First-principles data

* (101) α-cristobalite SiO$_2$ bearing 4.9 NH$_2$ groups per nm², etch step (*O)2SiF2 + HF(g) → (*O)SiF3 + *OH (HF breaking the Si-O back bond, with a neighbouring group of the surface as the proton's relay; once the site has reacted with 1 HF), cell area 1.63 nm²: HSE06-D3(BJ)//r2SCAN+rVV10 (remark: not checked against measurements; the surface is metastable, as it has a lower form) adsorption energy E$_{ads}$ before reaction (negative = exothermic) -0.61 eV, energy change on forming the product from the separated reactants -0.40 eV